Calculated properties

When substitutional titanium on the hafnium site (Ti_Hf) in a sheet of HfS2 (hafnium disulfide) (6.25% Ti doping) is calculated with hybrid DFT (HSE06), the ionization potential is 7.02 eV.
When a 2D form of FeOCl-type zirconium nitride chloride (N = 3 layers) is calculated with TM, the ionization potential is 6.51 eV.